Simulation summary

Q: What does HSE12s give for ZnSe (space group P4_2/mnm)?
A: The computed band gap is 2.74 eV.
Experiment gives ZnSe (zincblende, F-43m) a band gap of 2.7 eV (298 K).